* CaPt (space group P213): PBEsol frequency of the lowest Γ-point optical mode (negative values denote imaginary frequencies) -28.19 cm-1
* wurtzite InN (space group P63mc), +1.6% equibiaxial strain in (0001), other strain components zero: PET-OMat-S (machine-learned potential) energy difference ΔE with respect to the unstrained lattice 6.905 meV/atom, average in-plane stress (σxx + σyy)/2 (tensile > 0) 4.220 GPa